compound & space group & method & result \\
\hline
C₄H₈Cl₂N₈Zn & P1̄ & r2SCAN+rVV10 & CBM effective mass 4.40 m_0 \\
Pd2InGe & P21/m & r²SCAN & Pd 4d partial density of states at the Fermi level per eV per Pd atom 0.24; In 5s partial density of states at the Fermi level per eV per In atom 0.072; In 5p partial density of states at the Fermi level per eV per In atom 0.36; Ge 4s partial density of states at the Fermi level per eV per Ge atom 0.061; Ge 4p partial density of states at the Fermi level per eV per Ge atom 0.54 \\
Cs2ZrSe3 & Cmcm & r2SCAN+rVV10 & compression modulus 23 GPa \\
Br8 Cs1 Mn2 Sr1 & P3̄ & r2SCAN+U+rVV10 & μ_0M 0.25 T; electron spin polarisation at ε_F 100 % \\